Simulation summary

compound  symmetry  method  remark  result
vertical MgI$_2$/ZrSeS heterostructure of monolayers  -  r²SCAN+rVV10  -  binding energy 10.9 meV/Å²; spacing 3.57 Å; interface dipole -0.108 eV
TaN(100) [Fm$\bar{3}$m]/Mg$_3$Sb$_2$(0001) [P$\bar{3}$m1] stack, lattice match 2  -  r²SCAN+rVV10 with HSE06 band edges  this method failed a lab check: a barrier's change between two metals on one substrate  electron barrier -0.261 eV; hole barrier 0.778 eV
Cr on ZnS(110)  -  r²SCAN with HSE06 band edges  this method failed a lab check: a barrier's change between two contacts on one III–V crystal; this method failed a lab check: a barrier's change between two nitrides or other such compounds on Si or Ge  electron barrier 1.30 eV; hole barrier 2.05 eV
Cd1 Ga1 N1 O1  Pca2$_1$  HSE06  -  complexity factor of the holes in HSE06 1.9; hole mass in HSE06, in the lightest direction 0.77 mₑ; hole mass in HSE06, in the heaviest direction 4.27 mₑ; least vertical distance from the holes' band to the next, near its edge, in HSE06 0.02 eV; assured complexity factor of the holes in HSE06 1.9; assured density-of-states mass of the holes in HSE06 1.89 mₑ